## RbBa2P5O15 (space group Pc, #7)
optB88-vdW results
heat of formation: -2.62 eV atom⁻¹

## nickel tantalum oxide NiTa2O6 (space group P42/mnm, #136), on the r2SCAN+U structure
G0W0 from HSE06 with spin-orbit coupling results
computed energy band gap: 4.81 eV